r2SCAN+rVV10 gives Ba7B30 (space group P4/mmm) (face: (1 1 5)) a {115} Wulff area fraction of 0.0 %.